DFT results

Ag₂HgS₂Te₂Zr (C2) by r2SCAN => mean distance d_avg of the 2 nearest atoms from the Zr site 2.407 Å